gaseous LiF by PBE0-D3(BJ) -> Li-F distance (centre to ligand) 1.568 Å, intrinsic atomic orbital charge on the central Li 0.95 e, Bader charge on the central Li 0.92 e